Calculated properties

Compound & Symmetry & System & Method & C_Q(¹⁴N) [MHz] & net unpaired spin inside the atomic Voronoi polyhedron [electrons] \\
\hline
beta-silicon nitride & P6_3/m, hexagonal & Ti-for-Si substitution adjacent to a vacancy on the N sublattice, charge -2, spin 1/2, on the N site with 3 Si at a mean 1.74 Å, about Cs symmetry, nucleus: N with 2 Si at 1.67 to 1.68 Å and 1 Ti at 2.00 Å, 2.0 Å from the atom with the most spin & r2SCAN on HSE06 geometries & 1.29 & 0.016 \\